| formula | symmetry | functional | ρ_calc [g/cc] | average distance from each atom to its closest neighbor [Å] | cell length a [Å] | c [Å] | average distance from the Ca site to its 6 nearest neighbors [Å] |
|---|---|---|---|---|---|---|---|
| SnAl2CaO6 | P-3m1 | HSE06+D3 | 4.593 | 1.904 | 3.351 | 11.48 | 2.313 |